DFT results

cubic Ir (iridium) (No. 225), random distribution of interstitial hydrogen, N_defects/N_sites = 5.8/100, static ions, directional average by PBEsol + Kubo-Greenwood (remark: not checked against measurements; the extrapolation to zero broadening is over 20% unsure; spin-orbit coupling, which is left out, would probably raise it) -> residual resistivity ρ_0 1.3 μΩ cm, residual resistivity per unit defect concentration 0.23 μΩ cm per % of sites
cubic Al3Sc (scandium trialuminide) (No. 221), site-exchange disorder, S_LRO = 0.00, versus 1 for the ordered crystal and 0 for random site occupancy, static ions, orientational average by PBEsol + Kubo-Greenwood (remark: not checked against measurements; the lattice partly rebuilt itself on relaxing; a cell changed shape, which a film might not allow) -> residual resistivity ρ_0 98.1 μΩ cm
tetragonal CuAl2 (copper dialuminide) (No. 140), randomly distributed Al vacancies, 4% of Al sites, equivalent to 2.9 per 100 total lattice sites, no thermal vibrations, isotropic average by LDA + Kubo-Greenwood on PBEsol geometries (remark: not checked against measurements) -> residual resistivity ρ_0 12.6 μΩ cm, residual resistivity per unit defect concentration 4.4 μΩ cm per % of sites
NbSi2 (P6222), antisite disorder, long-range order parameter 0.50, where 1 is ordered and 0 random, atoms at rest, averaged over directions by PBEsol + Kubo-Greenwood (remark: not checked against measurements; the lattice partly rebuilt itself on relaxing; not fully relaxed) -> residual resistivity ρ_0 199 μΩ cm
amorphous Rh35Si65, melt-quenched, atoms at rest by PBEsol + Kubo-Greenwood (remark: the same calculation in r2SCAN missed its lab check on glasses; such Si-rich glasses come out far too low; a learned potential made the glass) -> residual resistivity 270 μΩ cm
trigonal Pd2Al3 (No. 164), palladium atoms randomly occupying aluminum lattice sites, 10% of Al sites, equivalent to 6.0 per 100 total lattice sites, no thermal vibrations, isotropic average by PBEsol + Kubo-Greenwood (remark: not checked against measurements) -> residual resistivity ρ_0 42.5 μΩ cm, residual resistivity per unit defect concentration 7.1 μΩ cm per % of sites
tetragonal WSi2 (tungsten disilicide) (No. 139), randomly distributed Si vacancies, 18% of Si sites, equivalent to 12.2 per 100 total lattice sites, no thermal vibrations, isotropic average by r²SCAN + Kubo-Greenwood on PBEsol geometries (remark: not checked against measurements; the host has few or slow carriers, so it may be off severalfold; a cell changed shape, which a film might not allow) -> residual resistivity ρ_0 193 μΩ cm, residual resistivity per unit defect concentration 16 μΩ cm per % of sites
cubic RuAl (ruthenium aluminide) (No. 221), random distribution of interstitial nitrogen, N_defects/N_sites = 11.8/100, static ions, directional average by LDA + Kubo-Greenwood on PBEsol geometries (remark: not checked against measurements) -> residual resistivity ρ_0 89.9 μΩ cm, residual resistivity per unit defect concentration 7.6 μΩ cm per % of sites
Re2Al (I4/mmm), randomly placed Al atoms on Re sites, 6.2 per 100 lattice sites, or 9% of the Re sites, atoms at rest, averaged over directions by LDA + Kubo-Greenwood on PBEsol geometries (remark: not checked against measurements) -> residual resistivity ρ_0 172 μΩ cm, residual resistivity per unit defect concentration 28 μΩ cm per % of sites
orthorhombic NiSi (nickel monosilicide) (No. 62), randomly distributed Ni vacancies, 24% of Ni sites, equivalent to 12.0 per 100 total lattice sites, no thermal vibrations, isotropic average by PBEsol + Kubo-Greenwood (remark: not checked against measurements; a cell changed shape, which a film might not allow) -> residual resistivity ρ_0 94.3 μΩ cm, residual resistivity per unit defect concentration 7.9 μΩ cm per % of sites
TiSi2 (Fddd), randomly placed Si vacancies, 11.9 per 100 lattice sites, or 18% of the Si sites, atoms at rest, averaged over directions by LDA + Kubo-Greenwood on PBEsol geometries (remark: not checked against measurements; the lattice partly rebuilt itself on relaxing; a cell changed shape, which a film might not allow; not fully relaxed) -> residual resistivity ρ_0 154 μΩ cm, residual resistivity per unit defect concentration 13 μΩ cm per % of sites
monoclinic Al8Mo3 (No. 12), site-exchange disorder, S_LRO = 0.01, versus 1 for the ordered crystal and 0 for random site occupancy, static ions, orientational average by r²SCAN + Kubo-Greenwood on PBEsol geometries (remark: not checked against measurements; a cell changed shape, which a film might not allow) -> residual resistivity ρ_0 148 μΩ cm
Cu (Fm-3m), randomly placed interstitial O atoms, 5.8 per 100 lattice sites, atoms at rest, averaged over directions by r²SCAN + Kubo-Greenwood on PBEsol geometries (remark: not checked against measurements) -> residual resistivity ρ_0 39.1 μΩ cm, residual resistivity per unit defect concentration 6.8 μΩ cm per % of sites
tetragonal Al3Ti (titanium trialuminide) (No. 139), randomly distributed Al vacancies, 12.0 point defects per 100 sites of the D0₂₂ lattice, corresponding to 16% of the aluminum sites, atomic motion neglected, mean over crystal directions by r²SCAN + Kubo-Greenwood on PBEsol geometries (remark: not checked against measurements; the lattice partly rebuilt itself on relaxing; a cell changed shape, which a film might not allow; not fully relaxed) -> residual resistivity ρ_0 149 μΩ cm, residual resistivity per unit defect concentration 12 μΩ cm per % of sites
Mo3Si (Pm-3n), randomly placed Si atoms on Mo sites, 3.1 per 100 lattice sites, or 4% of the Mo sites, atoms at rest, averaged over directions by LDA + Kubo-Greenwood on PBEsol geometries (remark: not checked against measurements) -> residual resistivity ρ_0 45.1 μΩ cm, residual resistivity per unit defect concentration 14 μΩ cm per % of sites
ScAl (Pm-3m), antisite disorder, long-range order parameter 0.75, where 1 is ordered and 0 random, atoms at rest, averaged over directions by PBEsol + Kubo-Greenwood (remark: not checked against measurements; run without spin, though such a defect may be magnetic) -> residual resistivity ρ_0 153 μΩ cm
Ti (P63/mmc), randomly placed interstitial B atoms, 3.1 per 100 lattice sites, atoms at rest, averaged over directions by LDA + Kubo-Greenwood on PBEsol geometries (remark: not checked against measurements) -> residual resistivity ρ_0 80.8 μΩ cm, residual resistivity per unit defect concentration 26 μΩ cm per % of sites
hexagonal WC (tungsten carbide) (No. 187), oxygen atoms randomly occupying carbon lattice sites, 12% of C sites, equivalent to 5.9 per 100 total lattice sites, no thermal vibrations, isotropic average by LDA + Kubo-Greenwood on PBEsol geometries (remark: not checked against measurements; over 15% unsure, as the sampled cells differ) -> residual resistivity ρ_0 16.8 μΩ cm, residual resistivity per unit defect concentration 2.9 μΩ cm per % of sites
cubic NiAl (nickel monoaluminide) (No. 221), random distribution of interstitial oxygen, N_defects/N_sites = 6.1/100, static ions, directional average by r²SCAN + Kubo-Greenwood on PBEsol geometries (remark: not checked against measurements; not fully relaxed) -> residual resistivity ρ_0 69.4 μΩ cm, residual resistivity per unit defect concentration 11 μΩ cm per % of sites
Mo (Im-3m), randomly placed interstitial H atoms, 3.0 per 100 lattice sites, atoms at rest, averaged over directions by LDA + Kubo-Greenwood on PBEsol geometries (remark: not checked against measurements) -> residual resistivity ρ_0 2.6 μΩ cm, residual resistivity per unit defect concentration 0.87 μΩ cm per % of sites
orthorhombic HfSi (hafnium monosilicide) (No. 62), silicon atoms randomly occupying hafnium lattice sites, 12% of Hf sites, equivalent to 6.2 per 100 total lattice sites, no thermal vibrations, isotropic average by LDA + Kubo-Greenwood on PBEsol geometries (remark: not checked against measurements; spin-orbit coupling, which is left out, would probably raise it; many defects may have changed form on relaxing; not fully relaxed) -> residual resistivity ρ_0 155 μΩ cm, residual resistivity per unit defect concentration 25 μΩ cm per % of sites
IrAl (Pm-3m), randomly placed Cu atoms on Al sites, 6.1 per 100 lattice sites, or 12% of the Al sites, atoms at rest, averaged over directions by PBEsol + Kubo-Greenwood (remark: not checked against measurements; the extrapolation to zero broadening is over 20% unsure; spin-orbit coupling, which is left out, would probably raise it) -> residual resistivity ρ_0 41.0 μΩ cm, residual resistivity per unit defect concentration 6.7 μΩ cm per % of sites
amorphous Ti72Si18N10, melt-quenched, atoms at rest by PBEsol + Kubo-Greenwood (remark: the same calculation in r2SCAN missed its lab check on glasses; a learned potential made the glass) -> residual resistivity 186 μΩ cm
orthorhombic Cu3Al (No. 59), randomly distributed Al vacancies, 25% of Al sites, equivalent to 6.2 per 100 total lattice sites, no thermal vibrations, isotropic average by LDA + Kubo-Greenwood on PBEsol geometries (remark: not checked against measurements) -> residual resistivity ρ_0 19.4 μΩ cm, residual resistivity per unit defect concentration 3.1 μΩ cm per % of sites